First-principles data

H-terminated Si(110) (one H per surface Si atom), etch step (*Si)(*SiH)2SiCl + HF(g) → (*Si)(*SiH)SiClF + *SiH2 (HF breaking the Si-Si chain bond), 1.25 nm² supercell by HSE06-D3(BJ)//r2SCAN+rVV10 with a CCSD(T) cluster correction (remark: not checked against measurements) -> adsorption energy ΔE_ads of the unreacted species (more negative = more strongly bound) -0.17 eV, ΔE (separated reactants → product) 0.27 eV